First-principles data

According to WC, a neutral Ba vacancy (VBa) (site 1 of 2) in Ba3FeTa2O9 (P-3m1) (pure-element reservoirs, 30-atom supercell) (remark: doubtful: it includes the strain energy of another functional's geometry) has a ΔEf of 6.05 eV. At the MS1 level, Ca2LaBiO6 (R-3) shows a computed maximum gap around the Fermi energy of 2.587 eV and a computed HOMO-LUMO gap of 2.587 eV. At the r2SCAN+rVV10 level, a substitutional Re impurity at the Sb site (ReSb) (site 2 of 3) in SbTe (P-3m1) (substitution level 1/18) (remark: doubtful) shows a total spin magnetic moment of the cell of 0.498 μ_B and a largest on-site spin moment of 0.279 μ_B. According to DFT-r2SCAN, a substitutional Sn impurity at the P site (SnP) in strontium pyrophosphate (C2/m) (with 25% tin) has an a of 7.212 Å, a cell parameter along the b axis of 9.770 Å, a c of 4.920 Å, a mean distance between the dopant and its 4 nearest neighbours of 1.952 Å and a relative change in volume per atom of 5.340 %. At the DFT-PBEsol level, the (10-10) surface of SmOs2 (P6_3/mmc) (4.6 Å thick film) shows a net spin moment of 1.82 Bohr magnetons per atom. According to DFT (LDA), the (001) surface of MgIrGe (P4/nmm) (12.3 Å thick film) has an electronic density of states near the Fermi level (within about 0.2 eV) of 0.438 states/eV per atom. According to HISS, the (110) surface of Rh2AgZn3 (P4/mmm) (8.6 Å thick film) (remark: doubtful: it includes the strain energy of another functional's geometry) has an E_surf of 1.57 J/m2. At the DFT-HSE06 level, YWN3 (Pm) shows a computed maximum gap around the Fermi energy of 1.917 eV and a computed HOMO-LUMO gap of 1.917 eV. At the WC level, a (001)-oriented film of Au6Cu5In (roughly 13 Å in thickness, a {110} face of the cubic parent, outermost gold substituted with platinum) shows a computed energy gap of 0.00 eV. According to mTASK, Ba substituting for Cs in Cs2AsBr5 (I4mm) (1 in 8) has a computed maximum gap around the Fermi energy of 3.374 eV and a computed HOMO-LUMO gap of 0.000 eV. At the DFT-r2SCAN level, the (110) surface of TiCrMnAl (F-43m) (4.2 Å thick film) (remark: doubtful) shows an E_surf of 1.93 J/m2. According to r2SCAN+D3(BJ), neutral interstitial P (P_{i}) in K3NaP2O6F2 (P-3m1) (pure-element reservoirs, 42-atom supercell) has a ΔEf of 4.74 eV.